First-principles data

* GaN(11-20) clean surface, neutral O atom on N's site, 1.14 nm² cell: RPBE//r2SCAN+rVV10 (remark: r2SCAN+rVV10 missed its lab check; may include the trapping of the dopant's carrier; the dopant has lost some of that site's bonds) segregation energy from the fifth atomic layer to the second atomic layer (negative if favourable) -0.60 eV